Crystal; Symmetry; System; Method; Surface formation energy [J/m2]
CaZnOSe; P63mc, #186; (10-10)-oriented surface; r2SCAN meta-GGA; 0.53
Cu3TaSe2S2; Cmm2; (010) surface; r2SCAN meta-GGA; 0.64